Simulation summary

* Ru(0001), with a quarter layer of O in hcp hollows (2×2), C atom (in C6H18HfN3; bonded to 3 H and N; one of 6 alike) of the adsorbed product of the step Hf(NMe2)4 → Hf(NMe2)3* + NMe2*, coverage 0.99 per nm²: RPBE ΔSCF on r²SCAN+rVV10 geometries (remark: its lab check passed, but had no case like this; the product may have lower forms) binding energy E$_b$ of the carbon 1s level with respect to the Fermi energy after calibration to one experimental line 285.21 eV
* amorphous SiO$_2$ with 4.1 OH groups/nm², C atom (in a molecule with no bond to the surface; bonded to H and 2 N) of intact adsorbed imidazole, coverage 0.69 per nm²: PBEsol ΔSCF on r²SCAN+rVV10 geometries (remark: its lab check passed, but had no case like this; one small patch, and a learned potential made the glass; the surface is metastable, as it has a lower form) E$_B$(C 1s) (adsorbate-free surface E$_{vac}$ = 0, calibrated to one experimental line) 291.79 eV